Simulation summary

Formula & System & Functional & Result \\
\hline
product-side complex on the gas-phase abstraction pathway from Ga(C2H5)3 + O to Ga(C2H4)(C2H5)2 + OH & spin triplet & ωB97X-D3(BJ) & entropy change from the isolated reactants at 298 K and 1 bar -98.7 J/(mol K); bond length d_Ga–O of the additional bond between the two reacting species 1.82 angstrom; Mayer bond order (MBO) of the additional Ga–O bond linking the reactants 1.09; Hirshfeld partial charge summed over the first reactant's atoms 0.43 e; total spin population on the atoms of the first reactant 1.97 \\
product complex (PC) for the ligand exchange InH(CH3)2(g) + BH3(g) → InH2(CH3)(g) + BH2CH3(g) & S = 0 & ωB97X-D3(BJ) & entropy change from the isolated reactants at 298 K and 1 bar -153.9 J/(mol K); bond length d_In–B of the additional bond between the two reacting species 2.41 angstrom; Mayer bond order (MBO) of the additional In–B bond linking the reactants 0.32; bond length d_In–H of the additional bond between the two reacting species 1.96 angstrom; Mayer bond order (MBO) of the additional In–H bond linking the reactants 0.34; Hirshfeld partial charge summed over the first reactant's atoms 0.23 e \\